Calculated properties

α-NaFeO2-type SrHfN₂, (213̄4)-oriented surface, terminated by SrHfN₂ over SrHfN₂
functional: r²SCAN
specific surface energy: 1.2 J m-2

InSb2Te4 in R-3m, (10-17) surface, ending in Te over SbTe
functional: r2SCAN+rVV10
specific surface energy: 0.3 J m-2

Ba₂P₇Br in P2₁/m, (010)-oriented surface, terminated by half a layer of P over P, Ba₂P₃Br, P, 2 P and P
functional: r2SCAN+rVV10
specific surface energy: 0.5 J m-2

PbPo in Fm-3m, (110) surface, ending in half a plane of PbPo over PbPo
functional: r2SCAN+rVV10
specific surface energy: 0.4 J m-2

monoclinic TbO(OH), (100)-oriented surface, terminated by H over 2 O
functional: r²SCAN
specific surface energy: 0.7 J m-2

CrB-type HfPt, (001)-oriented surface, terminated by HfPt over HfPt
functional: r²SCAN
specific surface energy: 2.2 J m-2

CrNbSe₅ in P2₁/m, (101)-oriented surface, terminated by Se over Se, Se and Se
functional: r2SCAN+rVV10
specific surface energy: 0.3 J m-2

BaAu₂ in P6/mmm, (101̄1)-oriented surface, terminated by Au over Ba
functional: r²SCAN
specific surface energy: 0.5 J m-2

Bi₂InCrO₆ in P2₁/c, (101̄)-oriented surface, terminated by O over O
functional: r2SCAN+U
specific surface energy: 1.1 J m-2

CeCo₂Si₂ in I4/mmm, (103)-oriented surface, terminated by Co over Si
functional: r²SCAN
specific surface energy: 1.6 J m-2

RbAuO in I4/mmm, (110) surface, ending in Rb2AuO2 over 2 Au
functional: r²SCAN
specific surface energy: 0.2 J m-2

YInTeSe in R3m, (112̄0)-oriented surface, terminated by YInTeSe over YInTeSe
functional: r2SCAN+rVV10
specific surface energy: 0.6 J m-2

LaSi3N5 in P212121, (010) surface, ending in N over Si
functional: r²SCAN
specific surface energy: 2.5 J m-2

LaCr₂Si₂C in P4/mmm, (100)-oriented surface, terminated by half a layer of CrSi₂ over LaCrC
functional: r²SCAN
specific surface energy: 1.6 J m-2

LaI3 in Cmcm, (010) surface, ending in I over 2 I
functional: r2SCAN+rVV10
specific surface energy: 0.1 J m-2

CdBe₄Te₅ in I4̄m2, (001)-oriented surface, terminated by half a layer of Cd over Te
functional: r2SCAN+rVV10
specific surface energy: 0.8 J m-2

Sr₄Sn₃O₁₀ in I4/mmm, (100)-oriented surface, terminated by Sr₄Sn₃O₁₀ over Sr₄Sn₃O₁₀
functional: r²SCAN
specific surface energy: 1.1 J m-2

Y₂WO₆ in P2₁2₁2₁, (011)-oriented surface, terminated by half a layer of O over half a layer of O and WO
functional: r²SCAN
specific surface energy: 1.3 J m-2

Mg₃HgTe₄ in P4̄3m, (100)-oriented surface, terminated by half a layer of Mg over 2 Te
functional: r2SCAN+rVV10
specific surface energy: 0.6 J m-2

triclinic CoV₂O₆, (100)-oriented surface, terminated by 2 O over O, 2 V and 2 O
functional: r2SCAN+U
specific surface energy: 0.7 J m-2

BaSrSiS₄ in P2₁/m, (101̄)-oriented surface, terminated by Sr over S
functional: r2SCAN+rVV10
specific surface energy: 0.4 J m-2

half-Heusler TbNiSb, (110)-oriented surface, terminated by TbNiSb over TbNiSb
functional: r²SCAN
specific surface energy: 1.4 J m-2

Nb₂O₃ in R3̄, (213̄4)-oriented surface, terminated by Nb₂O₃ over Nb₂O₃
functional: r²SCAN
specific surface energy: 1.4 J m-2

Ca₂VN₃ in C2/c, (001)-oriented surface, terminated by N over Ca
functional: r²SCAN
specific surface energy: 1.2 J m-2